Computed values

Q: What does ωB97X-D3(BJ) give for the gas-phase protolysis AlH(CH3)2 + CH3CH2OH → AlH(CH3CH2O)(CH3) + CH4?
A: The activation entropy at 298 K and 1 bar (from separated reactants, singlet path) is -175.5 J/(mol K) and the zero-point contribution to the activation enthalpy (from separated reactants, singlet path) is -1.4 kJ/mol.

Task: estimate the ωB97X-D3(BJ) result for the gas-phase protolysis BBr3 + CH3CH(CH3)OH → BBr2OCH(CH3)2 + HBr.
Answer: activation entropy at 298 K and 1 bar (from separated reactants, singlet path) -173.4 J/(mol K) and zero-point contribution to the activation enthalpy (from separated reactants, singlet path) -7.3 kJ/mol

Task: estimate the ωB97X-D3(BJ) (ωB97X-V for some structures) result for the gas-phase protolysis Ru(acac)2(CO)2 + HCl → Ru(acac)Cl(CO)2 + Hacac (Hacac: acetylacetone (enol), acac: acetylacetonate).
Answer: activation entropy at 298 K and 1 bar (from separated reactants, singlet path) -144.2 J/(mol K) and zero-point contribution to the activation enthalpy (from separated reactants, singlet path) 6.9 kJ/mol

Q: What does ωB97X-D3(BJ) give for the gas-phase silylation Co(tmeda)Cl2 + SiHCl3 → Co(SiCl3)(tmeda)Cl + HCl (tmeda: tetramethylethylenediamine)?
A: The activation entropy at 298 K and 1 bar (from separated reactants, quartet path) is -176.2 J/(mol K) and the zero-point contribution to the activation enthalpy (from separated reactants, quartet path) is -4.0 kJ/mol.

Task: estimate the ωB97X-D3(BJ) (ωB97X-V for some structures) result for the gas-phase reaction WH(O)Cl3 + H2 → WH2(O)Cl2 + HCl.
Answer: activation entropy at 298 K and 1 bar (from separated reactants, singlet path) -118.0 J/(mol K) and zero-point contribution to the activation enthalpy (from separated reactants, singlet path) 11.9 kJ/mol

Q: What does ωB97X-D3(BJ) give for the gas-phase reaction WBr5 + CH3CH2OH → W(CH3CH2O)Br4 + HBr?
A: The activation entropy at 298 K and 1 bar (from separated reactants, doublet path) is -175.7 J/(mol K) and the zero-point contribution to the activation enthalpy (from separated reactants, doublet path) is -11.1 kJ/mol.

Task: estimate the ωB97X-D3(BJ) result for the vapor-phase protolysis RhCp(CO)2 + PH3 → Rh(PH2)(CO)2 + C5H6.
Answer: activation entropy at 298 K and 1 bar (from separated reactants, singlet path) -156.2 J/(mol K) and zero-point contribution to the activation enthalpy (from separated reactants, singlet path) -2.5 kJ/mol

Q: What does ωB97X-D3(BJ) give for the metathesis reaction PtF6 + Ga(CH3)3 → Pt(CH3)F5 + Ga(CH3)2F in the gas phase?
A: The activation entropy at 298 K and 1 bar (from separated reactants, triplet path) is -107.6 J/(mol K) and the zero-point contribution to the activation enthalpy (from separated reactants, triplet path) is -13.0 kJ/mol.

Task: estimate the ωB97X-D3(BJ) result for the metathesis reaction Sn(CH3)4 + BH3 → SnH(CH3)3 + BH2CH3 in the gas phase.
Answer: activation entropy at 298 K and 1 bar (from separated reactants, singlet path) -132.9 J/(mol K) and zero-point contribution to the activation enthalpy (from separated reactants, singlet path) 12.9 kJ/mol

Task: estimate the ωB97X-D3(BJ) result for the gas-phase protolysis TaH2Cp2F + HF → TaHCp2F2 + H2.
Answer: activation entropy at 298 K and 1 bar (from separated reactants, singlet path) -144.5 J/(mol K) and zero-point contribution to the activation enthalpy (from separated reactants, singlet path) 2.8 kJ/mol

Q: What does ωB97X-D3(BJ) give for the metathesis reaction SiH2F2 + AlH3 → SiH3F + AlH2F in the gas phase?
A: The activation entropy at 298 K and 1 bar (from separated reactants, singlet path) is -145.6 J/(mol K) and the zero-point contribution to the activation enthalpy (from separated reactants, singlet path) is 12.0 kJ/mol.

Task: estimate the ωB97X-D3(BJ) result for the gas-phase reaction Hf(CH3)2Cp2 + SiH3OSiOSiH3 → Hf(Si(CH3)(OSiH3)2)(CH3)Cp2 (second reactant: a molecular model of a twofold Si, which is a silylene; surface modeled: silica).
Answer: activation entropy at 298 K and 1 bar (from separated reactants, singlet path) -202.5 J/(mol K) and zero-point contribution to the activation enthalpy (from separated reactants, singlet path) 6.4 kJ/mol

Q: What does ωB97X-D3(BJ) give for the gas-phase reaction MoCl4 + H2O2 → Mo(OOH)Cl3 + HCl?
A: The activation entropy at 298 K and 1 bar (from separated reactants, triplet path) is -165.3 J/(mol K) and the zero-point contribution to the activation enthalpy (from separated reactants, triplet path) is -6.0 kJ/mol.

Q: What does ωB97X-D3(BJ) give for the vapor-phase oxidative addition (OA) step Pt(CH3)2(CO)2 + HBr → PtH(CH3)2Br(CO)2?
A: The activation entropy at 298 K and 1 bar (from separated reactants, singlet path) is -139.2 J/(mol K) and the zero-point contribution to the activation enthalpy (from separated reactants, singlet path) is 0.6 kJ/mol.

Task: estimate the ωB97X-D3(BJ) result for the gas-phase reaction Ta(CH3)3Cl2 + PH3 → Ta(CH3)3(PH2)Cl + HCl.
Answer: activation entropy at 298 K and 1 bar (from separated reactants, singlet path) -159.2 J/(mol K) and zero-point contribution to the activation enthalpy (from separated reactants, singlet path) -0.7 kJ/mol

Task: estimate the ωB97X-D3(BJ) result for the gas-phase abstraction Ir(EtCp)(CO)2 + O → Ir(cyclo[C(CH2CH2)CHCHCHCH])(CO)2 + OH.
Answer: activation entropy at 298 K and 1 bar (from separated reactants, triplet path) -134.9 J/(mol K) and zero-point contribution to the activation enthalpy (from separated reactants, triplet path) -15.8 kJ/mol